Simulation summary

The reaction Ru(tmm)(CO)3 → Ru(tmm)(CO)2* + CO* (Ru(tmm)(CO)3 = tricarbonyl(trimethylenemethane)ruthenium) at a full inhibitor layer of CF3C2H4SH (bound by CF3C2H4SH → C3H4SF3* + ½ H2; 5.7 per nm²), less one molecule per cell, on bare Ru(0001) (1.57 nm² cell) was studied in r2SCAN+rVV10 (remark: the inhibitors move aside, over an unknown barrier; the reference layer relaxed to a lower form), where its Bader charge of the reacting C atom at the transition state equals 0.69 e.